DFT results

- La5Pt2Ag in I4/mcm: r²SCAN silver site moment 0.06 μB
- triclinic C$_2$H$_{14}$Cl$_2$CuN$_{10}$O$_{14}$ in P-1, #2: r²SCAN+rVV10 copper site moment 0.66 μB
- tetragonal AlMn$_5$V$_4$ in P4/mmm, #123: r²SCAN aluminum site moment -0.13 μB
- tetragonal Co$_2$FeW in P4/mmm, #123: r²SCAN tungsten site moment -0.40 μB, iron site moment 2.20 μB, cobalt site moment 0.24 μB
- orthorhombic VBaOF$_4$ in Pca2$_1$, #29: r²SCAN+U vanadium site moment 0.77 μB, oxygen site moment -0.09 μB
- tetragonal NiCo$_3$Sc$_4$ in P4/mmm, #123: r²SCAN scandium site moment -0.30 μB, nickel site moment 0.48 μB
- triclinic VSn$_2$RbF$_8$ in P-1, #2: r²SCAN+U+rVV10 vanadium site moment 1.52 μB
- orthorhombic Pt$_6$NiSb in Fmmm, #69: r²SCAN nickel site moment 0.79 μB